Q: What does DFT-r2SCAN give for SrNiRh (Imma)?
A: The Ni quadrupolar coupling magnitude is 2.34 MHz, the highest Ni NQR frequency is 1.32 MHz, the electric field gradient (EFG) V_zz at rhodium nuclei is -6.73 ×10²¹ V/m² and the EFG asymmetry parameter η at the Rh site is 0.08.

Task: estimate the DFT-r2SCAN result for Cu1 Hf1 Pd1 Pt1 (I-4m2).
Answer: Pd quadrupolar coupling magnitude 73.1 MHz, highest Pd NQR frequency 21.9 MHz, electric field gradient (EFG) V_zz at copper nuclei -4.54 ×10²¹ V/m², EFG asymmetry parameter η at the Cu site 0.00, Cu quadrupolar coupling magnitude 24.2 MHz and highest Cu NQR frequency 12.1 MHz

Task: estimate the DFT-r2SCAN result for Am2 Cs1 Li1 O4 (Cmcm).
Answer: Li quadrupolar coupling magnitude 0.213 MHz and highest Li NQR frequency 0.109 MHz

Q: What does DFT-r2SCAN give for ScCuSi (P63mc)?
A: The Cu quadrupolar coupling magnitude is 4.95 MHz, the highest Cu NQR frequency is 2.48 MHz, the electric field gradient (EFG) V_zz at silicon nuclei is 2.36 ×10²¹ V/m² and the EFG asymmetry parameter η at the Si site is 0.00.

Q: What does r2SCAN+rVV10 give for Bi2 Pd1 Y6 (P-62m)?
A: The Bi quadrupolar coupling magnitude is 78.8 MHz and the highest Bi NQR frequency is 13.1 MHz.

Task: estimate the DFT-r2SCAN result for F12 Ga1 Na6 (R-3).
Answer: Ga quadrupolar coupling magnitude 9.06 MHz and highest Ga NQR frequency 4.53 MHz

Task: estimate the DFT-r2SCAN result for La2MgZn3Ga4 (P-4m2).
Answer: Mg quadrupolar coupling magnitude 4.83 MHz and highest Mg NQR frequency 1.45 MHz

Task: estimate the DFT-r2SCAN result for Ba1 La1 Nb1 O6 Sr1 (P222).
Answer: Nb quadrupolar coupling magnitude 5.38 MHz and highest Nb NQR frequency 0.855 MHz

Task: estimate the DFT-r2SCAN result for Ir2 La2 Ni1 Sc1 Sn3 (Amm2).
Answer: Sc quadrupolar coupling magnitude 15.3 MHz, highest Sc NQR frequency 2.97 MHz, electric field gradient (EFG) V_zz at nickel nuclei 3.11 ×10²¹ V/m², EFG asymmetry parameter η at the Ni site 0.24, Ni quadrupolar coupling magnitude 12.2 MHz and highest Ni NQR frequency 6.16 MHz

Q: What does DFT-r2SCAN give for Ca1 O6 P2 Rb2 (R-3m)?
A: The O quadrupolar coupling magnitude is 4.71 MHz and the highest O NQR frequency is 1.40 MHz.

Task: estimate the r2SCAN+rVV10 result for As1 B1 O3 (P21/c).
Answer: As quadrupolar coupling magnitude 211 MHz and highest As NQR frequency 106 MHz

Task: estimate the r2SCAN+rVV10 result for C13H9CoNO5 (Imma).
Answer: Co quadrupolar coupling magnitude 102 MHz and highest Co NQR frequency 21.5 MHz